Simulation summary

Ru(0001) with O adatoms occupying 25% of the hcp hollow sites in a (2×2) array, MoO2Cl2 adsorbed on a full inhibitor layer of (dimethylamino)trimethylsilane (bound by SiMe3(NMe2) → SiC3H9* + C2H6N*; 1.1 per nm²), 1.76 nm² supercell, gas pressure 10 Pa | transition-state theory on optB88-vdW//r2SCAN+rVV10 (remark: not checked against measurements; the inhibitors move aside, over an unknown barrier; with estimated vibrations) | log10 of the equilibrium fractional coverage by the intact molecule, ignoring reactions (400 °C): -3.9
HfO2(-111) (monoclinic, chlorinated, terminal Cl 2.3/nm², bridging Cl 6.9/nm²), reaction Cl* + Hf(NEtMe)4 → NEtMe* + HfCl(NEtMe)3 (Hf(NEtMe)4 = tetrakis(ethylmethylamido)hafnium), lateral cell area: 1.31 nm² | HSE06-D3(BJ)//r2SCAN+rVV10 (remark: not checked against measurements; includes the strain of a crowded layer) | reaction energy (from the separated reactants to the adsorbed products): -0.96 eV | reaction energy (from the separated reactants to the separated products): 0.04 eV | desorption energy of the gaseous product: 0.99 eV
hydroxylated rutile SnO2(110), with 4.7 terminal OH and 4.7 bridging OH per nm², reaction O-H* + HfCp(NMe2)3 → O-Hf(NMe2)3* + CpH (with further changes of bonds; HfCp(NMe2)3 = (cyclopentadienyl)tris(dimethylamido)hafnium), lateral cell area: 1.29 nm² | HSE06-D3(BJ)//r2SCAN+rVV10 (remark: r2SCAN+rVV10 missed its lab check on barriers; a higher saddle may lie on the way; a lower path may exist; an electron probably moves on adsorption; sensitive to the slab's thickness) | activation barrier (from the adsorbed state): 1.04 eV
pristine (110) surface of RuO2, HfCl4 adsorbed, lateral cell area: 1.18 nm² | transition-state theory on r2SCAN+rVV10 (remark: r2SCAN+rVV10's magnetism here may be an artefact) | Arrhenius activation energy of molecular desorption (250 °C): 3.19 eV | log10 of the prefactor of molecular desorption in s⁻¹ (250 °C): 17.8 | log10 of the rate constant of molecular desorption in s⁻¹ (150 °C): -20.2 | log10 of the rate constant of molecular desorption in s⁻¹ (250 °C): -12.9 | log10 of the rate constant of molecular desorption in s⁻¹ (350 °C): -8.0 | log10 of the rate constant of molecular desorption in s⁻¹ (450 °C): -4.5
(0001)-oriented hexagonal La2O3 with a hydroxyl-terminated surface carrying 10.0 OH sites per nm², reaction HfCl4 → HfCl3* + Cl* at a full inhibitor layer of butanethiol (bound by BuSH + OH* → C4H9S* + H2O; 5.8 per nm²), lateral cell area: 1.20 nm² | optB88-vdW//r2SCAN+rVV10 (remark: not checked against measurements; includes a rearrangement of the surface; other bonds change too; the inhibitors move aside, over an unknown barrier; the slab has a lower form; the surface has many forms, and lower ones may exist) | reaction energy (from the separated reactants to the adsorbed products): 1.14 eV
amorphous MoO3 surface bearing 4.1 OH groups per square nanometer, a model of the native oxide on Mo metal, reaction O-H* + Ru(tmm)(CO)3 → O-Ru(CO)3(tmm·H)* (Ru(tmm)(CO)3 = tricarbonyl(trimethylenemethane)ruthenium) at a full inhibitor layer of bis(dimethylamino)dimethylsilane (bound by SiMe2(NMe2)2 + H* → SiC4H12N* + C2H7N; 2.0 per nm²), less one molecule per cell,, lateral cell area: 1.46 nm² | r2SCAN+rVV10 (remark: not checked against measurements; an unconfirmed saddle; one patch of a glass that a learned potential made) | transition-state energy (relative to the separated reactants): 0.49 eV | activation barrier (from the adsorbed state): 1.36 eV | shift of the transition-state energy by the inhibitor (inhibited less uninhibited surface, each at its best site): 0.44 eV
amorphous Al2O3 with 7.2 OH per nm², reaction GaCl3 → GaCl2* + Cl* at a full inhibitor layer of aniline (bound by aniline + OH* → C6H6N* + H2O; 4.5 per nm²), less one molecule per cell,, 1.11 nm² cell, gas at 10 Pa | transition-state theory on r2SCAN+rVV10 (remark: not checked against measurements; from a constrained structure, not a true saddle; one patch of a glass that a learned potential made; the product can fall back, so it assumes a further step that takes 1 s; the slab has a lower form; the top may be a constrained point on the way into the layer; with estimated vibrations) | log10 of the net rate per site in s⁻¹, ignoring competing reactions (150 °C): 2.1 | log10 of the net rate per site in s⁻¹, ignoring competing reactions (250 °C): -0.1 | log10 of the net rate per site in s⁻¹, ignoring competing reactions (350 °C): -2.2
TiN(111), with a full layer of O in the places of the next N, and H on one O in three, carrying the product of O-H* + Mo(MeCp)(CO)2(NO) → O-Mo(CO)2(NO)* + MeCpH, reaction Mo(CO)2(NO)* + H2 → Mo(CO)(NO)(H2)* + CO, 0.93 nm² cell | r2SCAN+rVV10 (remark: not checked against measurements; a higher saddle may lie on the way) | activation barrier (from the adsorbed state): 1.53 eV | transition-state energy (relative to the separated reactants): 1.42 eV